DFT results

| crystal | symmetry | functional | result |
|---|---|---|---|
| Li3AlSiO5 | Pna21 | r2SCAN meta-GGA | average partial charge on lithium by Bader partitioning 0.90 e; average partial charge on aluminum by Bader partitioning 2.56 e; average partial charge on silicon by Bader partitioning 3.30 e; average partial charge on oxygen by Bader partitioning -1.71 e |
| Au3Bi | Pmmn | r2SCAN meta-GGA | average partial charge on gold by Bader partitioning -0.24 e; average partial charge on bismuth by Bader partitioning 0.73 e |
| ZrCoNi | Imma | r2SCAN meta-GGA | average partial charge on zirconium by Bader partitioning 1.41 e; average partial charge on cobalt by Bader partitioning -0.63 e; average partial charge on nickel by Bader partitioning -0.78 e |
| Zr$_3$Pt$_2$AuAl$_3$ | P-62m | r2SCAN meta-GGA | average partial charge on zirconium by Bader partitioning 1.71 e; average partial charge on platinum by Bader partitioning -3.23 e; average partial charge on gold by Bader partitioning -3.34 e; average partial charge on aluminum by Bader partitioning 1.55 e |
| As$_2$S$_3$O$_{12}$ | P2$_1$/c | r2SCAN+rVV10 | average partial charge on arsenic by Bader partitioning 1.94 e; average partial charge on sulfur by Bader partitioning 4.00 e; average partial charge on oxygen by Bader partitioning -1.32 e |
| C$_{20}$H$_{16}$CoN$_6$O$_{10}$ | P-1 | r2SCAN+rVV10 | average partial charge on cobalt by Bader partitioning 1.43 e; average partial charge on carbon by Bader partitioning 0.65 e; average partial charge on oxygen by Bader partitioning -1.25 e; average partial charge on nitrogen by Bader partitioning -1.31 e; average partial charge on hydrogen by Bader partitioning 0.37 e |
| NbCrB | Pnma | r2SCAN meta-GGA | average partial charge on niobium by Bader partitioning 1.12 e; average partial charge on chromium by Bader partitioning 0.33 e; average partial charge on boron by Bader partitioning -1.45 e |
| Mn$_2$Al | I4/mmm | r2SCAN meta-GGA | average partial charge on manganese by Bader partitioning -0.27 e; average partial charge on aluminum by Bader partitioning 0.54 e |
| Au$_4$SnBi$_2$Sb | I4/mmm | r2SCAN+rVV10 | average partial charge on gold by Bader partitioning -0.64 e; average partial charge on tin by Bader partitioning 0.77 e; average partial charge on bismuth by Bader partitioning 0.64 e; average partial charge on antimony by Bader partitioning 0.50 e |
| RbMn$_2$PuBr$_8$ | P-3 | r2SCAN+U | average partial charge on rubidium by Bader partitioning 0.90 e; average partial charge on manganese by Bader partitioning 1.31 e; average partial charge on plutonium by Bader partitioning 1.96 e; average partial charge on bromine by Bader partitioning -0.69 e |
| SnSi$_2$As$_4$ | P-42m | r2SCAN meta-GGA | average partial charge on tin by Bader partitioning 0.72 e; average partial charge on silicon by Bader partitioning 0.94 e; average partial charge on arsenic by Bader partitioning -0.65 e |
| Rb$_2$SnBr$_5$Cl | I4mm | r2SCAN+rVV10 | average partial charge on rubidium by Bader partitioning 0.87 e; average partial charge on tin by Bader partitioning 1.85 e; average partial charge on bromine by Bader partitioning -0.59 e; average partial charge on chlorine by Bader partitioning -0.66 e |
| Li$_2$Pt$_3$Sb$_2$ | R3m | r2SCAN meta-GGA | average partial charge on lithium by Bader partitioning 0.87 e; average partial charge on platinum by Bader partitioning -0.96 e; average partial charge on antimony by Bader partitioning 0.57 e |
| C$_7$H$_7$NO$_3$ | P-1 | r2SCAN+rVV10 | average partial charge on carbon by Bader partitioning 0.11 e; average partial charge on hydrogen by Bader partitioning 0.16 e; average partial charge on oxygen by Bader partitioning -0.74 e; average partial charge on nitrogen by Bader partitioning 0.32 e |
| Ca$_2$AgAl$_7$ | P-4m2 | r2SCAN meta-GGA | average partial charge on calcium by Bader partitioning 1.37 e; average partial charge on silver by Bader partitioning -1.40 e; average partial charge on aluminum by Bader partitioning -0.19 e |
| ZnAlCrS4 | Imma | r2SCAN meta-GGA | average partial charge on zinc by Bader partitioning 0.98 e; average partial charge on aluminum by Bader partitioning 2.37 e; average partial charge on chromium by Bader partitioning 1.43 e; average partial charge on sulfur by Bader partitioning -1.20 e |
| Mg$_3$Ni$_2$Si$_4$ | C2/m | r2SCAN meta-GGA | average partial charge on magnesium by Bader partitioning 1.63 e; average partial charge on nickel by Bader partitioning -0.90 e; average partial charge on silicon by Bader partitioning -0.77 e |
| Fe$_4$SnSb$_{12}$ | Im-3 | r2SCAN meta-GGA | average partial charge on iron by Bader partitioning 0.08 e; average partial charge on tin by Bader partitioning 0.43 e; average partial charge on antimony by Bader partitioning -0.06 e |
| Ti2Ta4Ga3C3 | C2/c | r2SCAN meta-GGA | average partial charge on titanium by Bader partitioning 1.48 e; average partial charge on tantalum by Bader partitioning 1.36 e; average partial charge on gallium by Bader partitioning -0.78 e; average partial charge on carbon by Bader partitioning -2.02 e |
| In$_{15}$Bi$_4$Sb | P4/mmm | r2SCAN+rVV10 | average partial charge on indium by Bader partitioning 0.11 e; average partial charge on bismuth by Bader partitioning -0.29 e; average partial charge on antimony by Bader partitioning -0.52 e |
| L12 LiAu$_3$ | - | r2SCAN meta-GGA | average partial charge on lithium by Bader partitioning 0.88 e; average partial charge on gold by Bader partitioning -0.29 e |
| SrCd$_2$As$_2$ | P-3m1 | r2SCAN+rVV10 | average partial charge on strontium by Bader partitioning 1.44 e; average partial charge on cadmium by Bader partitioning 0.49 e; average partial charge on arsenic by Bader partitioning -1.21 e |
| Rh$_5$ZnGa$_4$ | P4/mmm | r2SCAN meta-GGA | average partial charge on rhodium by Bader partitioning -0.64 e; average partial charge on zinc by Bader partitioning 0.48 e; average partial charge on gallium by Bader partitioning 0.69 e |
| C$_{38}$H$_{34}$N$_6$ | P-1 | r2SCAN+rVV10 | average partial charge on carbon by Bader partitioning 0.10 e; average partial charge on hydrogen by Bader partitioning 0.12 e; average partial charge on nitrogen by Bader partitioning -1.29 e |
| AgBi3O4Cl2 | Amm2 | r2SCAN meta-GGA | average partial charge on silver by Bader partitioning 0.68 e; average partial charge on bismuth by Bader partitioning 1.89 e; average partial charge on oxygen by Bader partitioning -1.22 e; average partial charge on chlorine by Bader partitioning -0.75 e |
| W2Ir5Pd | Amm2 | r2SCAN meta-GGA | average partial charge on tungsten by Bader partitioning 1.31 e; average partial charge on iridium by Bader partitioning -0.48 e; average partial charge on palladium by Bader partitioning -0.23 e |
| SrMgSbI | R-3m | r2SCAN+rVV10 | average partial charge on strontium by Bader partitioning 1.49 e; average partial charge on magnesium by Bader partitioning 1.56 e; average partial charge on antimony by Bader partitioning -2.27 e; average partial charge on iodine by Bader partitioning -0.78 e |
| P2S7U | Fddd, #70 | r2SCAN+rVV10 | average partial charge on uranium by Bader partitioning 2.15 e; average partial charge on phosphorus by Bader partitioning 1.57 e; average partial charge on sulfur by Bader partitioning -0.76 e |
| Mg4NiZn | I4/mcm | r2SCAN meta-GGA | average partial charge on magnesium by Bader partitioning 1.30 e; average partial charge on nickel by Bader partitioning -3.21 e; average partial charge on zinc by Bader partitioning -2.00 e |
| Mg$_3$Pd$_2$PtIn$_3$ | P-62m | r2SCAN meta-GGA | average partial charge on magnesium by Bader partitioning 1.58 e; average partial charge on palladium by Bader partitioning -1.20 e; average partial charge on platinum by Bader partitioning -2.38 e; average partial charge on indium by Bader partitioning 0.01 e |
| ScHf$_3$Ni$_2$ | Pmc2$_1$ | r2SCAN meta-GGA | average partial charge on scandium by Bader partitioning 1.43 e; average partial charge on hafnium by Bader partitioning 1.06 e; average partial charge on nickel by Bader partitioning -2.31 e |
| MgZn$_2$Cr$_3$O$_8$ | R-3m | r2SCAN+U | average partial charge on magnesium by Bader partitioning 1.75 e; average partial charge on zinc by Bader partitioning 1.35 e; average partial charge on chromium by Bader partitioning 1.93 e; average partial charge on oxygen by Bader partitioning -1.28 e |